Computed values

N_O in a-InGaZnO4, host O site (original neighbors: Ga 1.81 Å, Zn 2.00 Å, In 2.10 Å), Fermi level: CBM, references: 1/2 N2, 1/2 O2 by HSE (remark: a learned potential made the glass; not checked against measurements, and a related check on crystals missed; one site in one model) → formation energy in charge state +1 5.50 eV, formation energy in charge state -1 4.09 eV
Ti(CH3)Cp adsorbed on Si-terminated C54-TiSi2(111) by RPBE//rev-vdW-DF2 (remark: the same calculation in rev-vdW-DF2 missed its lab check) → formation energy with Ti(s), CH4(g) and H2(g) as reference states 6.35 eV
NH2(ads) on Ru(10-15) by optB88-vdW//rev-vdW-DF2 (remark: the same calculation in rev-vdW-DF2 missed its lab check) → formation energy referenced to gas-phase NH3 and H2 -1.29 eV
O_i defect in amorphous In-Ga-Zn oxide, cation ratio In:Ga:Zn = 1:3:2, at a site where it rests at charge 0 as a peroxide ion, with O bonded to Ga at 1.87 Å, Zn at 2.05 Å, and O bonded to Zn at 2.07 Å, In at 2.14 Å, Fermi level at the conduction band minimum, against ½O2 by r²SCAN (remark: a learned potential made the glass; not checked against measurements, and a related check on crystals missed; one site in one model) → formation energy in charge state 0 0.90 eV, formation energy in charge state -2 -1.13 eV
cyclo[CH(SiI2)CHCHCHCH] on Si-terminated tetragonal MoSi2(112) by optB88-vdW//rev-vdW-DF2 (remark: the same calculation in rev-vdW-DF2 missed its lab check; the surface itself rearranges) → formation energy relative to HI(g), SiH4(g), CH4(g) and H2(g) 1.87 eV
one added water molecule (whole or as two hydroxyls) in amorphous In-Ga oxide (In:Ga = 1:2), at a site beside a void where it rests at charge 0 as two hydroxyls, with O bonded to In at 2.12 Å, In at 2.17 Å, and O bonded to Ga at 1.93 Å, In at 2.19 Å, Fermi level at the conduction band minimum, against water vapour by DD-PBE0 (remark: a learned potential made the glass; not checked against measurements, and a related check on crystals missed; without dispersion; one site in one model) → formation energy in charge state 0 -0.74 eV
CH2CHC(C)O(ads) on Mo(321) by rev-vdW-DF2 (remark: this method missed its lab check) → energy of formation from CH4(g), H2O(g) and H2(g) 2.19 eV
CH2OH(ads) on Ni(111) by r2SCAN+rVV10//rev-vdW-DF2 (remark: the same calculation in rev-vdW-DF2 missed its lab check) → energy of formation from CH4(g), H2O(g) and H2(g) 1.15 eV
O interstitial in an amorphous In-Zn mixed oxide (In:Zn = 5:1 by moles of metal), where, in charge state 0, a peroxide bond joins an O with 2.11 and 2.17 Å bonds to In and an O with 2.12 and 2.16 Å bonds to In, E_F at the conduction band bottom, referenced to half the energy of O2 by HSE06 (relaxed in HSE06) (remark: a learned potential made the glass; not checked against measurements, and a related check on crystals missed; one site in one model; includes a lasting rearrangement of the glass) → formation energy in charge state -2 -0.15 eV
c-SiSiSi/Ir(111) by rev-vdW-DF2 (remark: this method missed its lab check; an adsorbate's atoms are at most weakly bonded to each other) → formation energy referenced to gas-phase SiH4 and H2 -4.45 eV
SiH2CH2CHCH2/RhSi(011) (MnP-type, Si-terminated, axes b < a < c) by optB88-vdW//rev-vdW-DF2 (remark: the same calculation in rev-vdW-DF2 missed its lab check) → energy of formation from CH4(g), SiH4(g) and H2(g) 1.24 eV
N on O's site in amorphous In-Ga-Zn oxide (In:Ga:Zn = 1:1:2), mean over 3 sites with 1 In + 3 Zn around the defect's anion, Fermi level at the conduction band minimum, against ½N2 and ½O2 by HSE (remark: a learned potential made the glass; not checked against measurements, and a related check on crystals missed) → formation energy in charge state -1 3.93 eV
CH2C(O)CHC(CH2)O on Rh(111) with 3.0 preadsorbed I atoms per nm², 1.01 nm² surface supercell by r2SCAN+rVV10//rev-vdW-DF2 (remark: the same calculation in rev-vdW-DF2 missed its lab check on clean surfaces; the slab's lower magnetic state isn't used) → energy of formation from CH4(g), H2O(g) and H2(g) 5.06 eV, adsorption energy difference from the bare surface (positive if weaker) 0.30 eV
star-C4 adsorbed on Al/Sc-terminated Al3Sc(111), star-C4: three bare carbon atoms around a fourth by RPBE//rev-vdW-DF2 (remark: the same calculation in rev-vdW-DF2 missed its lab check) → formation energy referenced to gas-phase CH4 and H2 8.03 eV
O-site Cl dopant in amorphous InGaZnO (In/Ga/Zn = 4/1/1), O site, original bond lengths Ga–O 2.00 Å, Zn–O 2.07 Å, In–O 2.27 and 2.30 Å, E_F at the CBM, referenced to ½Cl2 and ½O2 by HSE06 (relaxed in HSE06) (remark: a learned potential made the glass; not checked against measurements; one site in one model; includes a lasting rearrangement of the glass) → formation energy in charge state +1 1.21 eV
H_O in a-InGaO (In:Ga = 2:1), mean over sites, Fermi level at the conduction band minimum, against ½O2 and ½H2 by DD-PBE0 (remark: a learned potential made the glass; not checked against measurements) → formation energy in charge state +1 3.21 eV
c-C(CH3)(NCH3)N(CH3)SiH/Co(0001) by r2SCAN+rVV10//rev-vdW-DF2 (remark: the same calculation in rev-vdW-DF2 missed its lab check; some starts fell apart, so it may be short-lived) → formation energy relative to CH4(g), NH3(g), SiH4(g) and H2(g) 3.58 eV
N dopant at the O site of amorphous In-Ga-O with cation ratio In:Ga = 1:1, in place of an O atom that was bonded to Ga at 1.88 and 1.93 Å and In at 2.17 Å, Fermi level at the bottom of the conduction band, with 1/2 N2 and 1/2 O2 as references by HSE (remark: a learned potential made the glass; not checked against measurements, and a related check on crystals missed; one site in one model) → formation energy in charge state +1 5.34 eV, formation energy in charge state -1 4.13 eV
Al(C2H5)3F adsorbed on the Al-terminated RuAl(100) surface by optB88-vdW//rev-vdW-DF2 (remark: the same calculation in rev-vdW-DF2 missed its lab check; some starts fell apart, so it may be short-lived) → ΔE_form (ref. Al(s), CH4(g), HF(g), H2(g)) 0.15 eV
H2O impurity (one molecule, intact or as two OH) in amorphous 1:2:1 In-Ga-Zn oxide, at a site beside a void where it rests at charge 0 as two hydroxyls, with O bonded to Ga at 1.88 Å, Ga at 1.90 Å, and O bonded to Ga at 1.98 Å, Ga at 2.00 Å, Fermi level at the conduction band minimum, against water vapour by HSE06 (relaxed in HSE06) (remark: a learned potential made the glass; not checked against measurements, and a related check on crystals missed; without dispersion; one site in one model) → formation energy in charge state 0 -1.11 eV
O interstitial in an amorphous In-Zn mixed oxide (In:Zn = 1:3 by moles of metal), at a site where it rests at charge 0 as a peroxide ion, with O bonded to Zn at 1.94 Å, Zn at 2.09 Å, In at 2.42 Å, and O bonded to Zn at 2.01 Å, In at 2.16 Å, Zn at 2.50 Å, Fermi level at the conduction band minimum, against ½O2 by HSE06 (relaxed in HSE06) (remark: a learned potential made the glass; not checked against measurements, and a related check on crystals missed; one site in one model) → formation energy in charge state 0 0.89 eV, formation energy in charge state -1 0.75 eV, formation energy in charge state -2 0.14 eV
peroxide O-O bond arising from self-trapping of holes (net charge +2) in amorphous In-Ga-Zn-O with [In]:[Ga]:[Zn] = 3:1:2, averaged over sites at the VBM, E_F = E_C, relative to the pristine film by r²SCAN (remark: a learned potential made the glass; not checked against measurements, and a related check on crystals missed) → formation energy in charge state +2 2.24 eV
H_i near the a-Al2O3/a-In3GaZn2O8 interface, site in a-Al2O3 at 0.2 Å from interface no. 2, bound to 1 O in the +1 state and to 1 Ga in the -1 state, Fermi energy at the a-In3GaZn2O8 valence band edge, vs. H2 molecules by r²SCAN (remark: one site in one model; not checked against measurements) → defect formation energy in charge state +1 -2.42 eV, defect formation energy in charge state -1 2.94 eV
O2_i molecule in a-In-Ga-Zn-O at an In:Ga:Zn atomic ratio of 2:3:1, cavity-adjacent position occupied in the 0 charge state by spin-triplet O2, both O atoms uncoordinated by metal, ε_F at the CBM, chemical potential taken from O2 gas by DD-PBE0 (remark: a learned potential made the glass; not checked against measurements, and a related check on crystals missed; without dispersion; one site in one model) → formation energy in charge state 0 0.14 eV, formation energy in charge state -1 -0.68 eV, formation energy in charge state -2 -1.50 eV
interface-adjacent As vacancy in the Al2O3/In0.5Ga0.5As(001) heterostructure with a cation-terminated In0.5Ga0.5As surface, 4.8 Å into the In0.5Ga0.5As from interface 2, the lower cation-terminated (001) face of In0.5Ga0.5As against Al2O3, at a site bonded to 2 Ga + 2 In, Fermi level at the VBM of In0.5Ga0.5As, against grey As by HSE (remark: one site in one model; not checked against measurements) → defect formation energy in charge state +3 2.54 eV, defect formation energy in charge state +2 2.70 eV, defect formation energy in charge state +1 2.23 eV, defect formation energy in charge state 0 2.99 eV, defect formation energy in charge state -1 3.51 eV
CH3CH2C adsorbed on Ru/Si-terminated CsCl-type RuSi(110) by r2SCAN+rVV10//rev-vdW-DF2 (remark: the same calculation in rev-vdW-DF2 missed its lab check) → formation energy referenced to gas-phase CH4 and H2 2.75 eV
Hf(NH2)Cl3/HfN(100) with mixed Hf/N termination by r2SCAN+rVV10//rev-vdW-DF2 (remark: the same calculation in rev-vdW-DF2 missed its lab check; the program warned about an electronic state) → ΔE_form (ref. Hf(s), HCl(g), NH3(g), H2(g)) -10.03 eV
CH3N(CH3)CHC(CH2)O(ads) on Cu(111) by r2SCAN+rVV10//rev-vdW-DF2 (remark: the same calculation in rev-vdW-DF2 missed its lab check) → formation energy relative to CH4(g), H2O(g), NH3(g) and H2(g) 5.96 eV
N dopant at the O site of amorphous In-Zn-O with cation ratio In:Zn = 1:2, O site originally coordinated by Zn (1.88 Å) and two In (2.03, 2.05 Å), E_F at the CBM, referenced to ½N2 and ½O2 by HSE (remark: a learned potential made the glass; not checked against measurements, and a related check on crystals missed; one site in one model) → formation energy in charge state +1 5.34 eV, formation energy in charge state -1 3.87 eV
adsorbed cyclo[CCHCHCHCHCHCHCH] on the Al-terminated θ-CuAl2(001) surface by RPBE//rev-vdW-DF2 (remark: the same calculation in rev-vdW-DF2 missed its lab check) → formation energy referenced to gas-phase CH4 and H2 11.08 eV
F interstitial in an amorphous In-Zn mixed oxide (In:Zn = 2:1 by moles of metal), site of a threefold-coordinated fluoride anion at charge -1, F–In distances of 2.17, 2.19 and 2.50 Å, Fermi energy at the conduction band edge, with respect to ½F2 by r²SCAN (remark: a learned potential made the glass; not checked against measurements; one site in one model) → formation energy in charge state -1 -2.59 eV
CH3CH(CH3)N adsorbed on the Si-terminated NiSi2(111) surface by rev-vdW-DF2 (remark: this method missed its lab check) → energy of formation from CH4(g), NH3(g) and H2(g) 2.25 eV